Computed values

r²SCAN predicts that a neutral Hg vacancy in SrHg3 (space group P63/mmc) (Hg-rich) has an E_form of 0.64 eV.

r2SCAN with HSE06 band edges gives the nitrogen vacancy in ordered Ga0.25Al0.75N (space group No. 8) (site 2a at 0.44 0 0.76) a (0/-) level relative to the valence band maximum of 4.29 eV and a (0/-) level's depth below the conduction band minimum of 0.60 eV.

r²SCAN gives aluminum at a substitutional site neighboring selenium at a substitutional site in diamond cubic silicon a relative energy of the most stable configuration found at 3.85 Å separation (q = +1, closest pair set to zero) of 0.85 eV, a relative energy of the most stable configuration found at 4.52 Å separation (q = +1, closest pair set to zero) of 0.94 eV and a relative energy of the most stable configuration found at 5.45 Å separation (q = +1, closest pair set to zero) of 1.02 eV.

r²SCAN predicts that the (0 0 1) surface plane of TiCo2B4 (space group No. 71) (outermost layer Co, subsurface B) has a surface relaxation Δz of the outer Co atoms (relative to the slab center, outward positive) of -0.07 angstrom.

r2SCAN+rVV10 gives YTe2 (space group No. 129) a calculated band gap with SOC of 0.00 eV.

r²SCAN gives a self-localized electron in ordered CuAlTe0.5Se1.5 (space group No. 5) (remark: no self-trapped carrier was found) an E_ST of 0.00 eV.

r2SCAN with HSE06 band edges predicts that O vacancy in inverse spinel MgGa2O4 (space group Imma) (site 8i at 0.24 0.25 0.0) (remark: further charges may be stable) has a zero-phonon line energy E_ZPL for capture of a hole by the defect with charge +1 of 2.89 eV, a reorganization energy for hole capture by the q = +1 defect of 1.40 eV, an average phonon energy for hole capture in charge state +1 of 43 meV, a Huang–Rhys factor S (lower bound, hole capture, q = +1) of 32.7, a crossing-point barrier for nonradiative multiphonon hole capture by the center in charge state +1 of 0.39 eV and a peak emission energy E_em for hole capture at charge +1 (if radiative) of 1.48 eV.

HSE06 gives a fluorine-on-sulfur substitution in Sr2CuGaO3S (space group No. 129) (remark: further charges may be stable) a (+/-) level relative to the valence band maximum of 1.19 eV and a (+/-) level's depth below the conduction band minimum of 0.87 eV.

r2SCAN+rVV10 predicts that the (2-10) surface of Ag(AsF6)2 (space group P-1) (ending in 2 F (out of Ag(AsF6)2) over AgAs2F10 (out of Ag(AsF6)2) and Ag(AsF6)2, from the bulk band edges) has an ionization energy of 9.91 eV.

DD-RSH-CAM gives S on Sn's site in SnS2 (space group Fd-3m) (remark: further charges may be stable) a (+/0) level relative to the valence band maximum of 0.97 eV and a (+/0) level's depth below the conduction band minimum of 1.54 eV.

HSE06 predicts that hydrogen at an interstitial site in KBi4F13 (space group No. 82) has a (+/-) level relative to the valence band maximum of 4.75 eV and a (+/-) level's depth below the conduction band minimum of 1.85 eV.

HSE06 predicts that a fluorine-on-oxygen substitution neighboring a gallium-on-aluminum substitution in alpha-alumina (space group No. 167) has a net spin moment at charge +1 of 0 μB and a net spin moment at charge -1 of 0 μB.

r2SCAN with HSE06 band edges predicts that Cl on O's site in Bi2Al4O9 (space group Pbam) (site 2d at 0 0.5 0.5) (remark: further charges may be stable) has a zero-phonon line energy E_ZPL for capture of a hole by the defect with charge 0 of 3.69 eV, a reorganization energy for hole capture by the q = 0 defect of 0.96 eV, an average phonon energy for hole capture in charge state 0 of 46 meV, a Huang–Rhys factor S (lower bound, hole capture, q = 0) of 21.1, a crossing-point barrier for nonradiative multiphonon hole capture by the center in charge state 0 of 1.93 eV and a peak emission energy E_em for hole capture at charge 0 (if radiative) of 2.72 eV.

r²SCAN gives the (1 0 0) surface plane of ordered Mg0.5Zn1.5Hf (space group No. 123) (outermost layer MgHf2, subsurface 3 Zn) a workfunction of 3.56 eV.

DD-RSH-CAM predicts that the nitrogen vacancy in ordered MgSn0.5Ge0.5N2 (space group No. 31) (site 2a at 0 0.36 0.11) (remark: further charges may be stable) has a (3+/+) level relative to the valence band maximum of 0.91 eV, a (3+/+) level's depth below the conduction band minimum of 2.38 eV, a (+/0) level relative to the valence band maximum of 2.94 eV and a (+/0) level's depth below the conduction band minimum of 0.35 eV.

r2SCAN+rVV10 with HSE06 band edges predicts that a fluorine-on-selenium substitution in InGeSe (space group No. 166) (in the growth that favours it most) has a formation energy with the Fermi level at midgap of 1.02 eV.